Calculated properties

Compound & Space group & System & Method & Remark & Result \\
\hline
amorphous SiO₂ with a surface OH density of 4.1 nm⁻² & - & gain peak (mostly the O-H stretch of OH bonded to Hf) in the infrared difference spectrum (after less before, reacting groups only, field normal to the surface, 20 cm-1 line width) of the step (O)2HfCl2* + H2O → (O)2HfCl(OH)* + HCl (earlier: HfCl4 binds at O-H and loses Cl as HCl, then the grafted group loses Cl as HCl to another O-H), cell area 1.5 nm² & r2SCAN+rVV10 & such values missed their lab check in r2SCAN+rVV10; one small patch, and a learned potential made the glass; the product may have lower forms & band position (harmonic approximation) 3880 1/cm \\
A-lanthanum oxide & - & interstitial O paired with Ge replacing La, charge -1, C1 but nearly Cs symmetry, local vibrational mode: the 5th highest of 5, mostly of atoms other than the defect's O & r2SCAN & its lab check passed, but had no case like this; the structure may be metastable in r2SCAN; the structure changed as it relaxed; may lie within the host's longitudinal optical band & harmonic wavenumber ν̃ 569 1/cm; harmonic wavenumber after ¹⁶O → ¹⁸O isotopic substitution of the defect's oxygen 568 1/cm \\
otherwise H-terminated Ge(110) & - & band of the bend of GeH bonded to three Ge (mixed with the Ge-B stretch of BH2 bonded to Ge; 7 modes per cell) at the reacting site after the step BH3(g) → BH2* + H* (at two bonded surface atoms (bare Ge and bare Ge)), cell area 1.4 nm² & rev-vdW-DF2 & the product may have lower forms & harmonic band position averaged over modes with intensities as weights 545 1/cm \\
bare Mo(110) surface & - & band of the antisymmetric C-H stretch of CH3 bonded to Ga and Mo (one mode per cell) at the reacting site after the step GaMe3 → GaMe2* + Me*, cell area 1.1 nm² & PBEsol & such values missed their lab check in r2SCAN+rVV10; the product may have lower forms & band position (harmonic approximation) 3043 1/cm \\
bare Cu(100) surface & - & band of the rock of CH3 bonded to N (the 2nd highest in wavenumber of 4 such; one mode per cell) at the reacting site after the step SiMe3(NMe2) → SiMe3* + NMe2*, cell area 1.0 nm² & rev-vdW-DF2 & such values missed their lab check in r2SCAN+rVV10; the product may have lower forms & band position (harmonic approximation) 1102 1/cm \\
ferroelectric orthorhombic hafnium oxide & - & interstitial O paired with Si replacing Hf, charge -2, at a 3-fold site of O, C1 symmetry, further mode above the host's phonon bands: the only one, largest on an O with 3 Hf and 2 O as neighbours & r2SCAN & - & harmonic wavenumber ν̃ 809 1/cm \\
gallium nitride (GaN) & - & O interstitial, charge -2, C3v symmetry, local vibrational mode: the 2nd highest of 3 found about its light atoms, in a phonon gap & HSE06 at r2SCAN's lattice & its lab check passed, but had no case like this & harmonic wavenumber ν̃ 435 1/cm \\
alpha-alumina & - & La replacing Al paired with C replacing Al, charge +2, C1 symmetry, local vibrational mode: the highest of 3 & RPBE at r2SCAN's lattice & its lab check passed, but had no case like this & harmonic wavenumber ν̃ 1416 1/cm \\
(0001) surface of β-Si₃N₄ bearing 6.0 NH₂ and 6.0 NH per square nanometer & - & band of the N-H stretch of weakly hydrogen-bonded NH bonded to Hf and Si (one mode per cell) at the reacting site after the step N-Hf(NH2)(NEtMe)2* + NH3 → N-Hf(NH2)2(NEtMe)* + HNEtMe (earlier: Hf(NEtMe)4 binds at N-H and loses NEtMe as HNEtMe, then NH3 replaces the grafted group's NEtMe with NH2, releasing HNEtMe), cell area 1.5 nm² & r2SCAN+rVV10 & such values missed their lab check in r2SCAN+rVV10; the product may have lower forms & band position (harmonic approximation) 3522 1/cm; harmonic vibrational frequency upon H-to-D isotopic substitution 2574 1/cm \\
Si(100)-(2×1), with one H on each dimer atom & - & band of the Si-H stretch of SiH bonded to three Si (the lower in wavenumber of 2 such; 3 modes per cell) at the reacting site after the step Si-H* + Hf(MeCp)2Me(OMe) → Si-Hf(MeCp)2(OMe)* + CH4, 1.2 nm² cell & rev-vdW-DF2 & the product may have lower forms & harmonic band position averaged over modes with intensities as weights 2060 1/cm \\
bixbyite indium oxide & Ia-3, no. 206 & W replacing In paired with N replacing O, charge +2, C1 symmetry, local vibrational mode: the 2nd highest of 6, mostly of atoms other than the defect's N & HSE06 at r2SCAN's lattice & its lab check passed, but had no case like this & harmonic wavenumber ν̃ 702 1/cm \\
ZB ZnS(110) at a coverage of 1 H₂S per top-layer Zn (2/3 as H₂S*, 1/3 as SH* + H*) & - & band of the S-H stretch of SH bonded to Zn (mixed with the free S-H stretch of hydrogen-bonded SH2 bonded to Zn; one mode per cell), cell area 1.2 nm² & PBEsol & - & band position (harmonic approximation) 2580 1/cm \\
amorphous InGaZnO₄ with a surface OH density of 6.9 nm⁻² & - & band of the antisymmetric Mo-O stretch of O bonded to Mo (one mode per cell) at the reacting site before the step O-H* + O-MoO2Cl* → (O)2MoO2* + HCl (earlier: MoO2Cl2 binds at O-H and loses Cl as HCl), cell area 1.2 nm² & PBEsol & such values missed their lab check in r2SCAN+rVV10; one small patch, and a learned potential made the glass & band position (harmonic approximation) 915 1/cm \\
4H-SiC(0001), with one OH on each top Si atom & - & band of the torsion of OH bonded to Si (mixed with the motion of the slab's own bonds; 3 modes per cell) at the reacting site before the step O-H* + HfCl4 → O-HfCl3* + HCl, 1.0 nm² cell & rev-vdW-DF2 & an idealized termination; less sure, as it couples to atoms that were held & harmonic band position averaged over modes with intensities as weights 613 1/cm \\
indium phosphide (InP) & - & P on the In site paired with C replacing P, charge +1, C3v symmetry, local vibrational mode: the 3rd highest of 8 found about its light atoms & r2SCAN & further local modes may be missing; may lie within the host's longitudinal optical band & harmonic wavenumber ν̃ 348 1/cm; harmonic wavenumber for a supercell of 64 lattice sites with single-k-point sampling 348 1/cm; harmonic LVM frequency (defect carbon as ¹³C instead of ¹²C) 347 1/cm \\
bare Ru(0001) surface & - & band of the torsion of CH3 bonded to three Ru (one mode per cell) at the reacting site after the step GaMe3 → GaMe2* + Me*, cell area 1.0 nm² & r2SCAN+rVV10 & such values missed their lab check in r2SCAN+rVV10; the product may have lower forms & band position (harmonic approximation) 476 1/cm; harmonic vibrational frequency upon H-to-D isotopic substitution 338 1/cm \\
bare GaAs(110) & - & band of the Mo-Cl stretch of Cl bonded to Mo (one mode per cell) at the reacting site after the step MoO2Cl2 → MoO2Cl* + Cl*, cell area 1.4 nm² & PBEsol & the product may have lower forms & band position (harmonic approximation) 445 1/cm \\
beta-gallium oxide & - & Ti replacing Ga paired with N replacing O, charge 0, at a 3-fold site of O and a 6-fold site of Ga, Cs symmetry, local vibrational mode: the only one, mainly a stretch of Ti-N & PBEsol at r2SCAN's lattice & its lab check passed, but had no case like this & harmonic wavenumber ν̃ 896 1/cm \\
bare W(110) surface & - & band of the Si-C stretch of CH3 bonded to Si (one mode per cell) at the reacting site after the step SiMe3(NMe2) → SiMe3* + NMe2*, cell area 1.1 nm² & PBEsol & such values missed their lab check in r2SCAN+rVV10; the product may have lower forms & band position (harmonic approximation) 643 1/cm \\
Ir(111), with a quarter layer of O in fcc hollows (2×2) & - & band of the O-H stretch of weakly hydrogen-bonded OH bonded to two Ir (one mode per cell) at the reacting site after the step RuCp2 → C10H9Ru* + H* (RuCp2 dissociates at a C-H bond of a ring), cell area 1.0 nm² & rev-vdW-DF2 & such values missed their lab check in r2SCAN+rVV10; the product may have lower forms & band position (harmonic approximation) 3058 1/cm \\